DFT results

Task: estimate the rev-vdW-DF2//r²SCAN+rVV10 result for MoO2Cl2 adsorbed on a full inhibitor layer of 3-hexyne (bound by hexyne + H* → C6H11*; 2.5 per nm²), less one molecule per cell, on a-HfO2 (6.7 OH/nm²) (1.19 nm² cell) (remark: not checked against measurements; includes a rearrangement of the surface; one patch of a glass that a learned potential made).
Answer: molecular adsorption energy (negative if bound) -0.76 eV

Q: What does optB88-vdW//r²SCAN+rVV10 give for the reaction Mo(CO)6 → Mo(CO)5* + CO* at a full inhibitor layer of trimethoxy(phenyl)silane (bound by SiPh(OMe)3 → SiC8H11O2* + CH3O*; 1.1 per nm²), less one molecule per cell, on bare TiN(100) surface (1.78 nm² cell) (remark: not checked against measurements; its electronic state is in doubt)?
A: The energy of the adsorbed products relative to the separated reactants is -2.55 eV.

Q: What does transition-state theory on rev-vdW-DF2//r²SCAN+rVV10 give for the reaction Ru(EtCp)2 → C14H17Ru* + H* (by C-H scission; Ru(EtCp)2 = bis(ethylcyclopentadienyl)ruthenium) at a full inhibitor layer of (dimethylamino)dimethyl(octyl)silane (bound by SiMe2(nOct)(NMe2) → SiC12H28N* + ½ H2; 1.3 per nm²) on Cu(111) (clean surface) (1.48 nm² cell, gas at 10 Pa) (remark: not checked against measurements; an unconfirmed saddle; assumes that the H is carried off; the inhibitors move aside, over an unknown barrier; with estimated vibrations)?
A: The log10 of the net rate per site in s⁻¹ at 150 °C, ignoring competing reactions is -13.4, the log10 of the net rate per site in s⁻¹ at 250 °C, ignoring competing reactions is -11.0 and the log10 of the net rate per site in s⁻¹ at 350 °C, ignoring competing reactions is -9.3.

Task: estimate the r²SCAN+rVV10 result for bis(ethylcyclopentadienyl)ruthenium adsorbed on a full inhibitor layer of aniline (bound by aniline → C6H6N* + ½ H2; 3.3 per nm²), less one molecule per cell, on Ru(10-10) (clean surface) (0.92 nm² cell) (remark: crowded by its periodic images; r2SCAN+rVV10's magnetism here may be an artefact).
Answer: shortest H–Ru distance between the molecule and the surface (H in the molecule, Ru in the surface) 2.41 Å, elevation of the precursor's Ru above the highest non-hydrogen atom of the undisturbed layer 2.6 Å and net Bader charge of the adsorbed molecule -0.01 e

Q: What does rev-vdW-DF2//r²SCAN+rVV10 give for the reaction C4H9S* → C4H9* + S* at a full inhibitor layer of butanethiol (bound by BuSH → C4H9S* + ½ H2; 5.9 per nm²) on bare Mo(110) (1.54 nm² cell) (remark: r2SCAN+rVV10 missed its lab check on layers' densities and losses; the products may lie far above their lowest places)?
A: The reaction energy ΔE, products in the adsorbed state is -0.23 eV.

Q: What does optB88-vdW//r²SCAN+rVV10 give for bis(N,N'-diisopropylacetamidinato)manganese adsorbed on methylated amorphous SiO2 (a model of SiOCH), with 2.8 Si-CH3 and 1.4 OH per nm² (1.45 nm² cell) (remark: not checked against measurements; one patch of a glass that a learned potential made; the slab may have a lower form)?
A: The molecular adsorption energy (negative if bound) is -1.45 eV.

Q: What does transition-state theory on HSE06-D3(BJ)//r²SCAN+rVV10 give for the reaction N-H* + Hf(NMe2)4 → N-Hf(NMe2)3* + HNMe2 (Hf(NMe2)4 = tetrakis(dimethylamido)hafnium) at a full inhibitor layer of pinacolborane (bound by HBpin + H* → BC6H12O2* + H2; 1.7 per nm²) on a-Si3N4 with an areal density of 4.3 per nm² for NH2 and 4.3 per nm² for NH (1.16 nm² cell, gas at 10 Pa) (remark: not checked against measurements; its edge-sharing tetrahedra may be unusually reactive; one patch of a glass that a learned potential made; the slab has a lower form; with estimated vibrations)?
A: The Arrhenius parameter Ea for the rate constant from the adsorbed state at 250 °C is 1.46 eV, the log10 of the rate constant from the adsorbed state in s⁻¹ at 250 °C is -7.1, the lg(k_rev/s⁻¹), T = 250 °C is 10.5 and the log10 of the reactive uptake coefficient at 250 °C is -18.7.

Q: What does transition-state theory on r²SCAN+rVV10 give for the reaction [C8H20NSi]* + Hf(NMe2)4 → NMe2* + [C8H20NSi]Hf(NMe2)3* (Hf(NMe2)4 = tetrakis(dimethylamido)hafnium) at a full inhibitor layer of (tert-butyl)(dimethylamino)dimethylsilane (bound by SiMe2(tBu)(NMe2) → SiC8H20N* + ½ H2; 2.0 per nm²) on W(110) (clean surface) (1.48 nm² cell, gas at 10 Pa) (remark: not checked against measurements; from a constrained structure, not a true saddle; the final products' energy is unknown; with estimated vibrations)?
A: The log10 of the net rate per site in s⁻¹ at 150 °C, ignoring competing reactions is -44.1, the log10 of the net rate per site in s⁻¹ at 250 °C, ignoring competing reactions is -37.0 and the log10 of the net rate per site in s⁻¹ at 350 °C, ignoring competing reactions is -32.1.

Task: estimate the transition-state theory on rev-vdW-DF2//r²SCAN+rVV10 result for the reaction C4H9S* + H2O → BuSH + OH* at a full inhibitor layer of butanethiol (bound by BuSH + OH* → C4H9S* + H2O; 5.7 per nm²) on wurtzite CoO(0001) with 5.7 bridging OH per nm² (a model of cobalt's native oxide) (1.40 nm² cell, gas at 10 Pa) (remark: r2SCAN+rVV10 missed its lab check on layers' densities and losses; may be too slow, as its settled product isn't used; this method nearly closes the oxide's gap).
Answer: lg(k_rev/s⁻¹), T = 250 °C 11.5, −kB d ln k_des/d(1/T) of the gaseous product at 250 °C 0.99 eV, 250 °C desorption rate constant of the gaseous product, as log10(k/s⁻¹) 9.2 and log10 of the reactive uptake coefficient at 250 °C -9.8

Q: What does r²SCAN+rVV10 give for the reaction O-[C3H9Si]* + InMe3 → O-InMe2* + [C3H9Si]Me (InMe3 = trimethylindium) at a full inhibitor layer of (dimethylamino)trimethylsilane (bound by SiMe3(NMe2) + H* → SiC3H9* + C2H7N; 2.7 per nm²), less one molecule per cell, on a-Al2O3 (7.2 OH/nm²) (1.11 nm² cell) (remark: not checked against measurements; one patch of a glass that a learned potential made; the slab has a lower form)?
A: The ETS relative to the separated reactants is 2.09 eV, the Ea from the adsorbed state is 3.41 eV, the energy of the adsorbed products relative to the separated reactants is -0.42 eV and the ΔE, separated reactants → separated products is 0.15 eV.

Q: What does transition-state theory on r²SCAN+rVV10 give for MoCl5 adsorbed on a full inhibitor layer of acetic acid (bound by AcOH + OH* → C2H3O2* + H2O; 4.1 per nm²), less one molecule per cell, on amorphous MoO3 with 4.1 OH per nm² (a model of molybdenum's native oxide) (1.46 nm² cell, gas at 10 Pa) (remark: not checked against measurements; a structure isn't fully relaxed; one patch of a glass that a learned potential made; the reference layer relaxed to a lower form; with estimated vibrations)?
A: The log10(θ) at adsorption-desorption equilibrium for the intact molecule, 400 °C, reactions ignored is -7.0.

Q: What does transition-state theory on rev-vdW-DF2//r²SCAN+rVV10 give for the reaction N-H* + HfCl4 → N-HfCl3* + HCl at a full inhibitor layer of butanethiol (bound by BuSH + NH2* → C4H9S* + NH3; 3.4 per nm²), less one molecule per cell, on Si(100)-(2×1), with one NH2 and one H on each dimer, and every NH2 on the same side of the row (1.18 nm² cell, gas at 10 Pa) (remark: not checked against measurements; with estimated vibrations)?
A: The −kB d ln k_des/d(1/T) of the gaseous product at 250 °C is 0.22 eV and the 250 °C desorption rate constant of the gaseous product, as log10(k/s⁻¹) is 12.4.